DFT results

Compound, Case, Method, Remark, Result
gas-phase oxidative-addition pathway from RhH(CO)3 + H2S to RhH2(SH)(CO)3, -, PBE0-D3(BJ)//ωB97X-D3(BJ), the same calculation in ωB97M-V missed its lab check on transition metals' reaction enthalpies; the path may end in a higher isomer of the product, ΔH of reaction at 298 K -10.2 kJ mol⁻¹
hydroxylated bixbyite In2O3(111) surface with a bridging OH density of 3.4 nm⁻², "reaction O-SnCl3* + H2O → O-SnCl2(OH)* + HCl (co-reactant's ligand exchange; following O-H* + SnCl4 → O-SnCl3* + HCl; the grafted Sn is bonded to one O and one OH of the surface), 1.78 nm² cell", HSE06-D3(BJ)//r2SCAN+rVV10, not checked against measurements, "E_ads of the unreacted molecule (negative = bound) -1.02 eV; overall reaction energy, from separated reactants to separated products 0.63 eV; product-complex energy relative to the separated reactants (products adsorbed, not yet desorbed) 0.13 eV; energy required to desorb the gaseous product 0.50 eV"